We ran rev-vdW-DF2 on an ordered monolayer of the alkene C13H24 (Si-H* + R-CH=CH2 → Si-CH2CH2R*, R = undec-10-enyl) on H-passivated Si(111) surface with one H per top-layer Si (coverage 3.91 molecules nm⁻², 2 per surface cell) and found that its number of gauche bonds in the tails is 0 per cell, its mean number of bonds to the surface is 1 per molecule and its mean bond length from the molecule's C to the surface's Si is 1.92 Å.

We ran rev-vdW-DF2 on an ordered monolayer of the phosphonic acid C18H39O3P (R-PO(OH)2 → RPO3H* + H*, R = octadecyl, H* on a surface anion) on bare AlN(10-10) (3.24 molecules per nm², 1 per cell) (remark: protons moved, so the layer isn't quite the equation's product) and found that its number of gauche bonds in the tails is 0 per cell, its mean number of bonds to the surface is 2 per molecule and its mean bond length from the molecule's O to the surface's Al is 1.76 Å.

We ran rev-vdW-DF2 on an ordered monolayer of the phosphonic acid C12H24F3O3P (R-PO(OH)2 → RPO3H* + ½ H2, R = 12,12,12-trifluorododecyl) on bare (110)-oriented tantalum surface (coverage 3.26 molecules nm⁻², 1 per surface cell) and found that its number of gauche bonds in the tails is 0 per cell, its mean number of bonds to the surface is 4 per molecule and its mean bond length from the molecule's O to the surface's Ta is 2.27 Å.

When an ordered monolayer of the alcohol C12H26O (R-OH → RO* + H*, R = dodecyl, H* on a surface anion) on uncoated rutile-phase SnO$_{2}$(110) (coverage 3.11 molecules nm⁻², 2 per surface cell) is calculated with rev-vdW-DF2 (remark: sensitive to the slab's thickness), the number of gauche bonds in the tails is 0 per cell, the mean number of bonds to the surface is 1 per molecule and the mean bond length from the molecule's O to the surface's Sn is 2.06 Å.